DFT results

Task: estimate the a mean-field microkinetic model on optB88-vdW//rev-vdW-DF2 (worse than guessing on published processes) result for thermal ALD of Ru on the Ru(0001) surface from bis(ethylcyclopentadienyl)ruthenium(II) and O3 (doses: 10 Pa for 2 s then 100 Pa for 10 s, with 5 s purges) (remark: this model missed its lab check; the model has no sink for the precursor's carbon, so any that stays limits growth; self-limited growth, with solid RuO2 favoured).
Answer: net growth per cycle (GPC) of Ru at 300 °C 1.4 atoms/nm²